Computed values

Compound	Case	Functional	Remark	QCC C_Q for Zn-67 [MHz]
a-Ga-Zn-O (cation ratio Ga:Zn = 1:5)	Zn atom (bonded to 4 O at 1.94 to 2.06 Å) (the lower in coupling of 2 such), melt-quench model no. 3, without defects	LAK on r2SCAN geometries	such values missed their lab check; a learned potential made the glass	-20.2
amorphous Ga-Zn oxide (Ga:Zn = 1:2)	Zn atom (bonded to 4 O; 3.88 Å from the defect) at interstitial H (charge -1; as H on metal; nearest metals Ga at 1.6 Å, Zn at 2.9 Å, Zn at 3.1 Å, Ga at 3.2 Å and Zn at 3.4 Å)	HSE06 on r2SCAN geometries	such values missed their lab check; a learned potential made the glass; usually not the lowest form at this charge	17.8
a-Ga-Zn-O (cation ratio Ga:Zn = 1:1)	Zn atom (bonded to 4 O at 1.90 to 2.10 Å), melt-quench model no. 8, without defects	r2SCAN with semicore states	such values missed their lab check; a learned potential made the glass	23.2
amorphous In-Ga-Zn oxide (In:Ga:Zn = 1:3:6)	Zn atom (bonded to 5 O; 3.84 Å from the defect) at an O vacancy with one H 2.3 Å away (charge -1; as H on metal; the missing O was bonded to 1 Ga and 3 Zn; the metals nearest to the vacant site are Ga at 1.5 Å, Zn at 1.7 Å, Zn at 1.7 Å, Zn at 2.6 Å and In at 3.4 Å)	HSE06 on r2SCAN geometries	such values missed their lab check; a learned potential made the glass; metals trap two of the electrons, and in HSE06 such forms are almost never as stable as charge +1	-7.4